Calculated properties

ordered Cd₀.₇₅Mg₀.₁₂₅Zn₀.₁₂₅S₀.₇₅Se₀.₂₅ in Fmm2, #42, (010) plane strained biaxially by +2.4% / AK13 / me* 0.29 m₀
Si₂GeC₃ in Cm, #8, (100)-plane biaxial strain: +1.6%, cell clamped out of plane / r²SCAN (remark: doubtful) / me* 0.39 m₀
PbHgS₂ in P3m1, #156, at a pressure of 2 GPa / LDA / me* 0.30 m₀
AgHgInTe3 in Cm / mBJ / me* 0.07 m₀